Computed values

Crystal; Space group; Functional; Remark; Excess enthalpy over a mechanical mixture of Pm3̄m BaZrO₃ and Pm3̄m BaPbO₃ [meV per atom]
Ba₂O₆PbZr; Fm3̄m, cubic; GGA-PBEsol; doubtful: the cell and its end members may not have kept one structure; -19.31